Calculated properties

Within HSE06-D3(BJ)//r2SCAN+rVV10 with a CCSD(T) cluster correction, the reaction O-InMe2* + H → O-InMe* + CH4 (ligand's removal by a hydrogen atom; following O-H* + InMe3 → O-InMe2* + CH4; the grafted In is bonded to one O and one OH of the surface) on α-cristobalite SiO$_{2}$(101) with a single-silanol density of 4.9 nm⁻² (1.63 nm² cell) (remark: not checked against measurements) is found to have a net energy change from isolated reactants to isolated products of -1.77 eV, a reaction energy ΔE from non-interacting reactants to adsorbed products, desorption not included of -1.94 eV and a desorption energy of the gas-phase product of 0.17 eV.

A Si atom (bonded to 2 N and 2 C) of intact adsorbed SiMe2(NMe2)2 on adsorbate-free Cu (100) facet (coverage 0.99 per nm²) was studied in RPBE ΔSCF on r2SCAN+rVV10 geometries (remark: its lab check passed, but had no case like this; the hole is probably overscreened in this small cell), where its E$_{B}$(Si 2p3/2) (E$_{F}$ = 0, calibrated to one experimental line) equals 101.95 eV.

aq. H$_{2}$O$_{2}$ oxidation of InCl$_{2}$(H$_{2}$O)-SbH$_{2}$ (In-Sb bond, InSb cluster model) (3 further explicit waters, etchant at 1 mol/L, a second alternative to the lowest path found, multistep oxidation) was studied in ωB97M-V/SMD//B3LYP-D4 (remark: this method missed its lab check; rough, as a constrained structure stands in for a saddle; a closed shell was kept, though an open one is lower; probably too high, as this functional overestimates saddles with a long O-O bond; the metal has fewer neighbors than in many solids, so may react far more easily than its film; the metal may hold too few waters; ωB97M-V's barriers on metals are below measured ones), where its activation free energy at 25 °C (largest rise from the reactants or any earlier minimum) equals 128.8 kJ mol⁻¹.

Within r2SCAN, an O atom (neighbours Ga at 1.81 Å (which has 4 O), Zn at 1.93 Å (3 O), Zn at 1.96 Å (4 O); 2.93 Å from the defect) at an O vacancy (charge +1; the missing O was bonded to 1 Ga and 3 Zn; nearest metals Ga at 1.7 Å, Zn at 2.0 Å, Zn at 2.6 Å, Zn at 2.8 Å and Ga at 3.2 Å) in amorphous Ga-Zn-O with Ga:Zn = 1:5 (remark: not checked against measurements; a learned potential made the glass; this form is never the stable one in HSE06) is found to have a ¹⁷O isotropic hyperfine coupling constant of -22.2 MHz, a smallest-magnitude principal component of the oxygen-17 hyperfine interaction of -14.1 MHz, a ¹⁷O hyperfine principal value (intermediate in magnitude) of -14.1 MHz and a principal value of A(¹⁷O) with the largest magnitude of -38.3 MHz.

a vacancy on the Ga site near the interface of HfO$_{2}$ and GaN (0001) (1.6 Å into the GaN from interface 2, the N face, (000-1), of GaN against HfO2, at a site bonded to 4 N) was studied in r2SCAN (remark: one site in one model; a metastable level in HSE06; the defect moves or rebonds away from this site; includes a wider rearrangement of the stack; not converged with the cell's size; the same calculation in HSE06 missed its lab check), where its energy of the +4/+3 transition level relative to the valence-band edge of GaN equals 0.38 eV.

Within r2SCAN+rVV10, the band of the Ga-O stretch of OH bonded to Ga and W (mixed with the antisymmetric W-F stretch of F bonded to W; Ga-F stretch of F bonded to Ga and W; one mode per cell) at the reacting site before the step O-WF5* + H2O → O-WF4(OH)* + HF (earlier: WF6 binds at O-H and loses F as HF) on amorphous InGaZnO$_{4}$ with a surface OH density of 6.9 nm⁻² (1.2 nm² cell) (remark: not checked against measurements; one small patch, and a learned potential made the glass) is found to have an IR intensity per cell from the dynamic dipole normal to the surface of 3.8 km/mol.

Within RPBE on r2SCAN+rVV10 geometries, a short-circuited WSi$_{2}$(110)/wurtzite Al$_{0.86}$Sc$_{0.14}$N(0001)/WSi$_{2}$(110) capacitor (8 cation planes thick, ordered alloy with zigzag chains of the rarer cation, tetragonal WSi2 strained to fit the film, abrupt single-domain model) (remark: not checked against measurements; the electrode is strained by up to 7.7%; an electrode reconstructed) is found to have an out-of-plane electric field E$_{film}$ (negative if opposed to the polarization P) of 2.3 MV/cm.

Within HISS, C on Ga's site with added H near the interface of Al2O3 on GaN(0001) (5.9 Å into the GaN from interface 1, the Ga face, (0001), of GaN against Al2O3) (remark: one site in one model; a metastable level in HSE06; the passivant doesn't stay bonded at the defect; the same calculation in HSE06 missed its lab check) is found to have an energy of the +2/+1 transition level relative to the valence-band edge of GaN of 2.60 eV and an energy of the +1/0 transition level relative to the valence-band edge of GaN of 2.55 eV.

Within LC-ωPBE-D3(BJ)/SMD//B3LYP-D4, the conversion of Sc(OH)$_{2}$(NHScF$_{2}$(H$_{2}$O))(H$_{2}$O) into Sc(OH)$_{2}$(NH$_{2}$)(H$_{2}$O) and ScF$_{2}$(OH)(H$_{2}$O) by reaction with H$_{2}$O in water (undissociated molecules at 1 mol/L in pure water, no explicit solvent) (remark: checked against only a few measurements) is found to have a ΔG$_{rxn}$ at 25 °C of -48.1 kJ mol⁻¹.

Within RPBE, a single Co adatom on Ta(110) with 0.25 ML Au substituted into the top layer (remark: the same calculation in r2SCAN+rVV10 missed its lab check on metal adatoms; the added element's arrangement is assumed) is found to have an E$_{b}$ of the adatom relative to the free atom (negative = bound) of -3.944 eV.

Within r2SCAN on HSE06 geometries, V$_{Ga}$–In$_{Ga}$ in monoclinic gallium sesquioxide (charge -1, spin 1, on the Ga site with 4 O at a mean 1.84 Å and the Ga site with 6 O at a mean 2.00 Å, about Cs symmetry, nucleus: O with 2 Ga at 1.98 Å, with the most spin) is found to have a ¹⁷O NQCC of -13.7 MHz and a N↑ − N↓ in the atom's Voronoi cell of 0.886 electrons.

Within PBE0-D3(BJ)//ωB97X-D3(BJ), the gas-phase silylation Mo(CH2CHCH2)Cp(CO)2 + SiH2Cl2 → Mo(SiHCl2)Cp(CO)2 + CH3CHCH2 (remark: not checked against measurements; an atom bridges the metal and another atom in the product) is found to have a ΔH$_{r}$(T = 298 K) of 0.0 kJ mol⁻¹.

Within CCSD(T) with measured sublimation enthalpies, the reaction Ir(MeCp)(cod)(g) + 51/10 N2H4(g) → Ir(s) + 51/5 HCN(g) + 7 H2(g) + 19/5 CH4(g) (cod: 1,5-cyclooctadiene) is found to have a reaction enthalpy at 298 K of 4.10 eV.

Within HSE06, interstitial Cu in cubic La2O3 [Ia-3] (with the pure elements as reservoirs) (remark: a lower state may be missing; not checked against measurements) is found to have a formation energy for E$_{F}$ in the middle of the band gap of 1.26 eV, an equilibrium charge state for a mid-gap Fermi level of 1 e, a defect formation energy ΔH$_{D}$,q (q = +3, E$_{F}$ = E$_{V}$) of -2.87 eV, a defect formation energy ΔH$_{D}$,q (q = +2, E$_{F}$ = E$_{V}$) of -2.38 eV, a defect formation energy ΔH$_{D}$,q (q = +1, E$_{F}$ = E$_{V}$) of -1.21 eV and a defect formation energy ΔH$_{D}$,q (q = -1, E$_{F}$ = E$_{V}$) of 7.39 eV.

Within LDA on r2SCAN+rVV10 geometries, a shorted Ni(001)/t-Hf$_{0.5}$Zr$_{0.5}$O$_{2}$(100) (P42/nmc)/Ni(001) capacitor (8 cation planes thick, ordered alloy, clamped to the polar phase's lattice, pseudocubic indices, fourfold axis in the plane along the polar phase's long axis, fcc Ni strained to fit the film, abrupt single-domain model) (remark: not checked against measurements) is found to have an absolute value of the out-of-plane field E$_{z}$ in the film of 0.0 MV/cm.

A surface O atom (bonded to 3 Hf; 3.2 Å below the adsorbate-free surface's top heavy atom) beside intact adsorbed SiH(NMe2)3 on fluorinated m-HfO$_{2}$($\bar{1}$11) slab with 18.3 F atoms per nm² of surface (coverage 0.76 per nm²) was studied in r2SCAN ΔSCF on r2SCAN+rVV10 geometries (remark: its lab check passed, but had no case like this; the surface is metastable, as it has a lower form; a bond of the surface opens), where its O 1s BE (vs. E$_{vac}$ of the adsorbate-free surface, one-point calibration to experiment) equals 537.46 eV, its ΔBE(O 1s) vs. the substrate peak equals -0.38 eV, its initial-state O 1s chemical shift referenced to the substrate signal equals -0.37 eV and its core-hole screening contribution to the O 1s BE shift relative to the substrate signal equals -0.01 eV.